First-principles data

Calculations on the homogeneous gas-phase protolytic reaction between Ti(CH3O)I3 and CH3OH producing Ti(CH3O)2I2 and HI with ωB97X-D3(BJ) yield a Ti–I bond distance (reacting bond, first reactant) of 2.52 Å, a Ti-I Mayer BO (reacting bond, reactant 1) of 1.20, a Ti partial charge in the first reactant (Hirshfeld scheme) of 0.31 e, a H–O bond length (reacting bond, second reactant) of 0.96 Å and a H-O Mayer BO (reacting bond, reactant 2) of 0.98.